{"formula": "K2Ag4Se3", "sg": "C2/m", "xc": "r²SCAN+SOC", "r2SCAN gap with the coupling [eV]": 0.22}
{"formula": "triclinic Cs4Pd(PO4)2", "sg": "No. 2", "xc": "r²SCAN+SOC", "r2SCAN gap with the coupling [eV]": 2.39}
{"formula": "K3IO5", "sg": "P4/nmm", "xc": "r²SCAN+SOC", "r2SCAN gap with the coupling [eV]": 2.04}
{"formula": "monoclinic LuNbO4", "sg": "No. 12", "xc": "r²SCAN+SOC", "r2SCAN gap with the coupling [eV]": 3.63}
{"formula": "orthorhombic Sr3Mo2N6", "sg": "No. 44", "xc": "r²SCAN+SOC", "r2SCAN gap with the coupling [eV]": 1.42}
{"formula": "tetragonal RbLi2TeI", "sg": "No. 107", "xc": "r²SCAN+SOC", "r2SCAN gap with the coupling [eV]": 3.12}
{"formula": "C15H12N2O2S", "sg": "P21", "xc": "r²SCAN+SOC", "r2SCAN gap with the coupling [eV]": 2.89}
{"formula": "triclinic (C4H4N2)(C6H2O2F4)", "sg": "No. 2", "xc": "r²SCAN+SOC", "r2SCAN gap with the coupling [eV]": 1.82}